According to LAK on r2SCAN geometries, an O atom (bonded to 2 In and 2 Zn; 2.47 Å from the defect) at interstitial H (charge -1; as H on metal; nearest metals Ga at 1.6 Å, Zn at 2.3 Å, Zn at 2.5 Å, In at 3.1 Å and Ga at 3.1 Å) in a-InGaZnO4 obtained at a quenching rate of 270 K ps⁻¹ (remark: such values missed their lab check; a learned potential made the glass; usually not the lowest form at this charge) has a quadrupole coupling C_Q of ¹⁷O of -1.91 MHz.